CaNiTi(PO4)3 [R3c] | r2SCAN+U | electronic DOS at the Fermi energy 0.077 per eV per atom
MgHfNiCu [F-43m] | DFT (r2SCAN) | electronic DOS at the Fermi energy 0.63 per eV per atom
TiTa2Pd [P4mm] | DFT (r2SCAN) | electronic DOS at the Fermi energy 0.77 per eV per atom
LaYNiRh [Amm2] | DFT (r2SCAN) | electronic DOS at the Fermi energy 0.58 per eV per atom
ScTiBe2Si2 [P-3m1] | DFT (r2SCAN) | electronic DOS at the Fermi energy 0.38 per eV per atom
Cr2CoNi6 [Fmmm] | DFT (r2SCAN) | electronic DOS at the Fermi energy 1.02 per eV per atom
SrYRh2 [P4/mmm] | DFT (r2SCAN) | electronic DOS at the Fermi energy 0.41 per eV per atom
LaAu5Ga3 [Cmcm] | DFT (r2SCAN) | electronic DOS at the Fermi energy 0.32 per eV per atom